Within r2SCAN, neutral antisite sodium on the rubidium sublattice (Na_Rb) in CsRbNa2Se2 [#99] (cell size N_atoms = 24) is found to have a mean outward NN displacement Δr around the defect of 0.007 Å and a maximum atomic displacement in the host lattice of 0.189 Å. Neutral antisite calcium on the silver sublattice (Ca_Ag) in CaAgZn4 [#216] (cell size N_atoms = 24) was studied in r2SCAN, where its mean outward NN displacement Δr around the defect equals 0.016 Å and its maximum atomic displacement in the host lattice equals 0.054 Å. Within HSE06, sulfur on the bromine site (S_Br) in InSnVBr6 [#149] (substitution level 1/18) (remark: doubtful) is found to have a calculated widest DOS gap near the Fermi level EF of 1.081 eV. Within LAK, BaSbP2 [#12] is found to have a N(E) within ~0.4 eV of EF of 0.043 states/eV per atom. A nanosheet of ordered Ge0.4Si0.6C was studied in r2SCAN, where its unit-cell edge length a equals 2.902 Å, its b lattice parameter equals 2.966 Å and its thickness d from the bottommost to the topmost atom equals 10.65 Å. Neutral antisite nickel on the cobalt sublattice (Ni_Co) in CoNi2Cu5 [#6] (cell size N_atoms = 32) was studied in PBEsol, where its N(E) within ~0.4 eV of EF equals 0.840 states/eV per atom, its spin polarisation in the vicinity of the Fermi level equals -41.56 %, its net spin magnetisation per cell equals 7.76 μ_B and its largest on-site spin moment equals 1.665 μ_B. Within r²SCAN+SOC, a neutral Al vacancy (site 1 of 2) in HfZr2Rh2NiAl3 [Cm] (27-atom cell) is found to have a N(E) within ~0.4 eV of EF of 0.537 states/eV per atom. Within rVV10, ordered In0.25Ga0.75Se [#10] is found to have a calculated smallest direct gap of 0.177 eV.